HSE gives an O vacancy with added NH near the interface of amorphous SiO2 on amorphous InGaZnO4 (model 2) (2.3 Å into the amorphous InGaZnO4 from interface 1) (remark: one site in one model; a metastable level; the glass itself may hold the carrier; the passivant doesn't stay bonded at the defect; the defect moves or rebonds away from this site; includes a wider rearrangement of the stack; an unsure charge correction; this method missed its lab check) a Fermi level above the amorphous InGaZnO₄ VBM at which charge states +5 and +4 have equal formation energy of 1.87 eV.
r²SCAN gives Si replacing Ga near the interface of an amorphous Al₂O₃ layer on amorphous InGaZnO₄ (at a depth of 0.3 Å in amorphous InGaZnO₄ from interface 2, 5-fold coordinated by O) (remark: one site in one model; a metastable level in HSE06; the glass itself may hold the carrier; not converged with the cell's size; the same calculation in HSE06 missed its lab check) a Fermi level above the amorphous InGaZnO₄ VBM at which charge states +2 and +1 have equal formation energy of 0.10 eV.